[DFT-r2SCAN] Zr substituted at the Cu position in non-crystalline Cu50Ta50, avg. over sites (remark: this method missed its lab check; a learned potential made the glass; only 1 site gave a value; sites were chosen for an easy hop of the host's atom): ΔQ relative to Cu self-diffusion (ΔEm − Eb, vacancy mechanism, Eb > 0 for attraction) = -0.59 eV